Simulation summary

According to r²SCAN+rVV10, the reaction BH3(g) + H* → BH2* + H2(g) (exchange with a surface group; the two bonds swap partners) at a surface Si atom on H-covered Si(001)-2×1, with one C atom just under the site (2.36 nm² cell) (remark: the saddle covers only a later part of the step; the saddle may be that of another motion) has a d(B–Si) at the TS (bond formed) of 1.95 Å, a d(H–H) at the TS (bond formed) of 0.75 Å, a TS bond length of the B–H bond that is cleaved of 2.58 Å, a TS bond length of the Si–H bond that is cleaved of 3.42 Å and a lower bound on the imaginary vibrational wavenumber of the transition state of 61 cm-1.
According to r²SCAN ΔSCF on r²SCAN+rVV10 geometries, an O atom (in ClMoO2; bonded to Mo; one of 2 alike) of the adsorbed product of the step Si-H* + MoO2Cl2 → Si-MoO2Cl* + HCl on (111) face of silicon whose topmost atoms each carry a single hydrogen atom (coverage 0.87 per nm²) (remark: not checked against measurements; the product may have lower forms; less sure, as electrons probably drifted into a level that the hole pulls down) has an O 1s binding energy shift relative to O bonded to Mo in gas-phase MoO2Cl2 of -3.13 eV and a screening term in ΔEB(O 1s) relative to Mo-bound O in MoO2Cl2(g) of -2.38 eV.
According to r²SCAN+rVV10, an isolated slab with 5 metal-atom layers built from bulk P21/c HfO2 in the (111) orientation (at -1.5% biaxial strain, bare) (remark: not checked against measurements; the k-mesh can miss a band edge) has an IP (average of both sides) of 7.29 eV, a mean of the top- and bottom-surface EAs of 2.71 eV and a theoretical band gap (counting any surface states) of 4.6 eV.
According to rev-vdW-DF2, Ti(cyclo[CCHCHCHCH]) adsorbed on N/Ti-terminated TiN(100) (remark: this method missed its lab check) has a formation energy w.r.t. Ti(s) + CH4(g) + H2(g) of 5.93 eV.
According to rev-vdW-DF2, the reaction CHCHCHCHC* → CHCHCHC* + CH* on Al/Ni-terminated NiAl(110) (remark: not checked against measurements) has a reaction energy E_rxn, non-interacting separate adsorbates of 0.46 eV.
According to ωB97M-V//PBE0-D3(BJ), the gas-phase reaction S(OiPr)2 → SH(OiPr) + Me2CO (remark: not checked against measurements) has a Δ‡H at 298 K (one step) of 227.2 kJ mol⁻¹, a one-step free-energy barrier, ΔG‡, at T = 298 K and p = 1 bar of 226 kJ mol⁻¹, a one-step free-energy barrier, ΔG‡, at T = 500 K and p = 1 bar of 225 kJ mol⁻¹ and a one-step free-energy barrier, ΔG‡, at T = 700 K and p = 1 bar of 224 kJ mol⁻¹.
At the r²SCAN+rVV10 level, Y/Ti co-doped HfO2 (6.25/3.12 cat.%, antipolar o-phase, Pbca) with 1.56% of its O sites vacant for charge balance (stress-free, one quasi-random Hf29Y2TiO63 cell) shows an effective coordination number of Y of 6.8, an average length of bonds to Y of 2.265 Å, an effective coordination number of Hf of 6.7, an average length of bonds to Hf of 2.128 Å, an effective coordination number of Ti of 5.6 and an average length of bonds to Ti of 1.966 Å.
According to HSE06 on r²SCAN+rVV10 geometries, vacancy-compensated Mg-doped Pca2₁ ZrO2, Mg on 3.12% of cation sites and vacancies on 1.56% of O sites ((111) film at -2% biaxial strain, one quasi-random Zr31MgO63 cell, uniform polarization reversal with oxygen crossing the cation planes, through Pbcm) (remark: not checked against measurements) has a switching barrier Eb of 141.7 meV per formula unit.